At the DD-PBE0 on HSE06 geometries level, a copper-for-zinc substitution complexed with a gallium-for-zinc substitution (CuZn–GaZn) in ZnO (charge +1, spin 1/2, about C1 symmetry, nucleus: Cu with 4 O at 1.91 to 2.20 Å, part of the defect and with the most spin) (remark: transition-metal guests' couplings missed their lab check; the orbital term is left out, and may be large) shows a ⁶³Cu anisotropic hyperfine constant b (A∥ = a + 2b) of -285 MHz. At the HSE06 on r²SCAN geometries level, an O atom (bonded to 2 Ga and 1 Zn; 2.59 Å from the defect) at interstitial H (charge -1; as H on metal; nearest metals Zn at 1.7 Å, Ga at 1.7 Å, Ga at 2.6 Å, Ga at 2.6 Å and Ga at 3.3 Å) in amorphous Ga-Zn oxide (Ga:Zn = 5:1) (remark: such values missed their lab check; a learned potential made the glass; usually not the lowest form at this charge) shows a nuclear quadrupole coupling constant C_Q of ¹⁷O of 5.66 MHz. According to r²SCAN-D4//ωB97X-D3(BJ), the homogeneous gas-phase protolytic reaction between Ti(NH2)Br3 and NH3 producing Ti(NH2)2Br2 and HBr (remark: the same calculation in ωB97M-V missed its lab check on activation energies; the saddle lies below the separated products) has an enthalpy of activation at 298 K (singlet pathway, from separated reactants) of 40.9 kJ/mol. According to RPBE on rescaled r²SCAN geometries, a substrate-free layer, 1.78 nm thick, parallel to the (001) plane of TiSi2 (space group No. 63) (conduction along [100] at 300 K, 10 atomic planes thick) (remark: not checked against measurements) has a conductance per unit width in the ballistic limit (Fermi energy shifted by -0.2 eV) of 8.09 G₀/nm, a conductance per unit width in the ballistic limit (Fermi energy shifted by -0.1 eV) of 7.32 G₀/nm, a conductance per unit width in the ballistic limit (Fermi energy shifted by +0.1 eV) of 5.51 G₀/nm and a conductance per unit width in the ballistic limit (Fermi energy shifted by +0.2 eV) of 6.97 G₀/nm. At the RPBE ΔSCF on r²SCAN+rVV10 geometries level, a Si atom (in ClSi; bonded to Cl, and to 2 N of the surface) of reacted SiCl2 (split into ClSi (on N and Ta) and Cl (on Ta)) on TaN(100) (cubic, clean, distorted) (surface concentration Γ = 0.65 nm⁻²) (remark: its lab check passed, but had no case like this; the thin slab distorts; the surface is metastable, as it has a lower form; includes a rearrangement of the slab; the slab is probably too thin, so it may be 0.4 eV off; other products may be lower) shows a Si 2p3/2 binding energy (referenced to the Fermi level, calibrated to one measured line) of 100.47 eV. According to DD-PBE0, N on O's site in amorphous InGaZnO4 (at an O site originally bonded to Ga at 1.92 Å, Zn at 2.00 Å, Ga at 2.11 Å, In at 2.25 Å) (remark: a learned potential made the glass; not checked against measurements, and a related check on crystals missed; one site in one model; includes a lasting rearrangement of the glass) has an energy of the oxygen vacancy filling reaction with half a molecule of N2 (defect charge 0 unfilled and -1 filled, Fermi level at the conduction band minimum, negative if favoured) of -1.12 eV and an energy of the oxygen vacancy filling reaction with half a molecule of N2 (defect charge +2 unfilled and -1 filled, Fermi level at the conduction band minimum, negative if favoured) of -1.54 eV. At the PBE0-D3(BJ)/SMD//B3LYP-D4 level, attack by H2F3⁻(aq) on the SiON model cluster Si(NH2)(OH)2-OSiH3 with rupture of the Si–O bond (extra explicit waters: 3, etchant: 1 M, mechanism: associative) (remark: this method missed its lab check; probably overstates the barrier, as another protonated group would leave first) shows a maximum Gibbs energy rise from the reactants or any minimum to a later transition state at 25 °C of 45.9 kJ/mol and a log10 of the Eyring rate constant per bond (s⁻¹) at 25 °C and 1 M etchant of 4.8. At the CCSD(T)//ωB97X-D3(BJ) level, the gas-phase dissociative ionization e⁻ + triaz → CH3CHNNNCH(CH3)2 + CH3⁺ + 2 e⁻ (parent molecule: the neutral radical of the 1,3-diisopropyltriazenido ligand) (remark: not checked against measurements) shows a minimum energy thermochemically required for the reaction at 0 K of 10.90 eV.